DFT results

| crystal | case | theory | remark | initial-state O 1s binding-energy shift (relative to its element's mean in the defect-free film) [eV] | initial-state O 1s binding-energy shift (relative to the same atom without the defect) [eV] |
|---|---|---|---|---|---|
| a-InGaZnO4 (low density, 5.53 g/cc) | O atom (bonded to 1 Ga and 2 Zn; to 1 In, 1 Ga and 2 Zn without the defect; 2.74 Å from the defect) at an O vacancy (charge 0; the missing O was bonded to 1 Ga and 2 Zn; nearest metals Ga at 1.4 Å, Zn at 1.8 Å, Ga at 2.9 Å, Zn at 3.1 Å and Ga at 3.8 Å) | DFT (r2SCAN) | not checked against measurements; a learned potential made the glass; with the core hole its sign may differ | -0.26 | -0.24 |